First-principles data

crystal, symmetry, case, measured, method, remark, result
magnesium selenide (MgSe), "P42/mnm, #136", under +1.12% shear between [001] and [110], "unstrained MgSe (zinc blende, F-43m): band gap 4.05 eV (300 K)", DD-r2SCANH, -, calculated band gap 4.49 eV
In5P2AsBi2, "R3m, #160", -, -, r2SCAN meta-GGA, -, density 6.037 g/cm³; mean distance to the nearest neighbour 2.673 Å; lattice constant a 4.431 Å; lattice constant c 54.78 Å; mean distance from the Bi site to its 4 nearest neighbours 2.848 Å
Au2In2CuSb, R3m, -, -, HSE03, -, density of states within about 0.2 eV of the Fermi level 0.323 states/eV per atom
MoRu2Ni, P-6m2, at 1.5 GPa, -, HSEsol, -, volume 12.9 Å³/atom
TiCu2Br6, "R-3, #148", -, -, rVV10, -, bulk modulus 22 GPa
Zn2Cd6Se5Te3, "P3m1, #156", -, -, r2SCAN meta-GGA, -, mean electron mass 0.10 m_e
Cu4NiZr, "F-43m, #216", -, -, OFR2, -, volume 12.8 Å³/atom
GaCoIrSc, "F-43m, #216", -, -, BEEF-vdW, -, volume 14.6 Å³/atom
ZnNiSc2, "P4/mmm, #123", -, -, AM05, -, density of states within about 0.2 eV of the Fermi level 0.646 states/eV per atom
AsSe4SF, "P1, #1", -, -, DFT-LDA, -, mean electron mass 0.70 m_e
ordered Hf0.25Zr0.75Br2, "R3m, #160", -, -, r2SCAN+D3(BJ), -, energy of formation -1.66 eV/atom
Hg5PbS2Te4, "P3m1, #156", -, -, N12, -, energy of formation -0.08 eV/atom
Hg2Zn3S5, R3m, +2% uniaxial strain along [11-20], -, MS0, -, calculated smallest direct gap 0.877 eV
Cu2NiNb, "P4mm, #99", in the MoNiCu2 lattice, -, DFT-LDA, -, density of states within about 0.2 eV of the Fermi level 0.605 states/eV per atom; mean Fermi velocity 4.430 10⁵ m/s
TaCo2P2, P-3m1, on the lattice of ZrCo2P2, -, DFT (PBEsol), -, "density of states within about 0.2 eV of the Fermi level 0.568 states/eV per atom; Drude plasma energy (mean over directions) 3.926 eV; Drude plasma energy (in the basal plane) 3.688 eV; Drude plasma energy (along c) 4.364 eV; resistivity times mean free path, ρλ (mean over directions) 13.21 10⁻¹⁶ Ω m²; resistivity times mean free path, ρλ (in the basal plane) 14.38 10⁻¹⁶ Ω m²"
RuMoNbTi, "F-43m, #216", -, -, DFT-LDA, -, density of states within about 0.2 eV of the Fermi level 0.775 states/eV per atom; mean Fermi velocity 4.079 10⁵ m/s
CdSi, "Cmcm, #63", -, -, HSE06 hybrid DFT, doubtful: it includes the strain energy of another functional's geometry, energy of formation 0.30 eV/atom
NiCu2O2, "R-3m, #166", -, -, HSE06 hybrid DFT, doubtful: it relaxed to a cell whose proportions differ from the given one's by over 8%, net moment 0.37 μB/atom
AlInO3, "R3m, #160", -, -, SevenNet-0+D3(BJ) (machine-learned potential), -, shear modulus (Hill average) 78.19 GPa; Young's modulus (Hill average) 205.9 GPa; elastic constant C11 280.9 GPa; elastic constant C12 153.4 GPa; elastic constant C13 129.6 GPa; elastic constant C33 298.5 GPa
Pb2Cd4SSe5, "P3m1, #156", in the Cd4Hg2SSe5 lattice, -, PBE0+SOC, -, calculated band gap 1.70 eV
YSc2Rh3, P4/mmm, -, -, MS-B86bl, -, energy of formation -0.93 eV/atom
NiZr2Hf, "P4/mmm, #123", in the HfZr2Pd lattice, -, r2SCAN meta-GGA, -, mean distance to the nearest neighbour 2.919 Å; mean distance from the Ni site to its 8 nearest neighbours 2.833 Å
AuKSe2O8, "P-1, #2", -, -, HSE06+BSE, -, binding energy of the lowest direct exciton 2.653 eV; energy of the lowest bright exciton 2.727 eV
Al3PAs2, "I-4m2, #119", -2% isotropic strain within the (001) plane, -, PET-MAD-S 1.6 (machine-learned potential), -, volume 21.6 Å³/atom
MnRh, Pm-3m, "+2.4% biaxial strain in the (110) plane, other dimensions held", -, HSEsol, -, calculated band gap 0.00 eV
Al2GeSe, "I-42d, #122", +2% isotropic strain within the (001) plane, -, r2SCAN meta-GGA, -, calculated smallest direct gap 1.571 eV
AuPdZr4, "P4/mmm, #123", -, -, r2SCAN+SOC, -, volume 20.6 Å³/atom
PdCs2H4, "P42/mnm, #136", uniaxial strain ε = +2.4% along [001], -, optB88-vdW, -, volume 23.8 Å³/atom
In2Ga4PSb5, P3m1, -, -, r2SCAN+SOC, -, volume 29.3 Å³/atom
VAlCa2O6, "Fm-3m, #225", -, -, DFT (PBEsol), doubtful, mean electronic relative permittivity 6.529; long-wavelength refractive index (mean over directions) 2.555
CdY2La, "Pmm2, #25", -, -, r2SCAN meta-GGA, -, volume 30.7 Å³/atom
Cd3AgLa2, "P-6m2, #187", at 1.5 GPa, -, r2SCAN meta-GGA, -, lowest optical phonon at the zone centre (negative if imaginary) 55.17 cm⁻¹